At the DFT (PBEsol) level, tetragonal KSc5Ir4Au2 in P4/mmm shows a G of 48 GPa and an E of 127 GPa. According to r2SCAN meta-GGA, tetragonal ThSnN in P4/nmm has a G of 32 GPa and an E of 84 GPa. According to r²SCAN+U, tetragonal ordered Hf0.25Ti0.75O2 in P-4m2 has a G of 53 GPa and an E of 146 GPa. At the r2SCAN meta-GGA level, trigonal La2Ti3O9 in P-3c1 shows a G of 99 GPa and an E of 253 GPa. At the r2SCAN meta-GGA level, Pd2AgHg in Amm2 shows a G of 35 GPa and an E of 96 GPa. According to r²SCAN+rVV10, cubic AgTe3 in Im-3m has a G of 24 GPa and an E of 64 GPa. According to r2SCAN meta-GGA, orthorhombic Li3AlO3 in C2221 has a G of 66 GPa and an E of 163 GPa. According to r2SCAN meta-GGA, B3 beryllium monosulfide has a G of 69 GPa and an E of 168 GPa. According to r²SCAN+rVV10, Ca7Cd2Se3S6 in P-3m1 has a G of 40 GPa and an E of 99 GPa. At the DFT (PBEsol) level, cubic W3CoGa2C in Fd-3m shows a G of 134 GPa and an E of 347 GPa. According to r2SCAN meta-GGA, orthorhombic CoRuAs2 in Pmn21 has a G of 85 GPa and an E of 216 GPa. According to r2SCAN meta-GGA, orthorhombic AcCoC2 in Amm2 has a G of 75 GPa and an E of 190 GPa.